formula; symmetry; method; calculated band gap [eV]
trigonal LuBaHO2; P3221; HSE; 5.25
LaBi2O4Br; P4/mmm; r²SCAN; 1.61
tetragonal yttrium palladium phosphide YPd7P2; I4/mmm; r²SCAN; 0.00
monoclinic YbGeP2O8; C2/c; r²SCAN; 0.00
C7H7AsO4; P21/c; r2SCAN+rVV10; 3.23
triclinic C8H18Cl4Si2; P-1; HSE; 5.56
Li(NH3)BH4; Pnma; r2SCAN+rVV10; 6.28
trigonal lead bismuth sulfide Pb5Bi2S8; P-3m1; r2SCAN+rVV10; 0.73
Mn5(TeO3)4Cl2; P21/c; HSE; 3.78
tetragonal C16H8In2O10; I4122; HSE; 4.41
antiperovskite Na3OBr; -; r²SCAN; 2.61
AuZnGa; F-43m; r²SCAN; 0.00